| crystal | system | theory | remark | intrinsic coercive field from the path's steepest slope (forward) [MV/cm] | intrinsic coercive field from the path's steepest slope (backward) [MV/cm] |
|---|---|---|---|---|---|
| polar o-phase of HfO₂ (Pca2₁) | (011) film at -3% biaxial strain, uniform polarization reversal with the polar and spacer layers swapping roles | r2SCAN+rVV10 | this method missed its lab check; real films switch at far lower fields | 17.5 | 17.3 |